Computed values

F diffusion along the Σ3 (110) twist grain boundary in bcc Mo
functional: RPBE
remark: the same calculation in r2SCAN missed its lab check
E(substitutional F) − E(most stable F state there): 0.00 eV
relative energy of interstitial F, referenced to the most stable F state there: 0.17 eV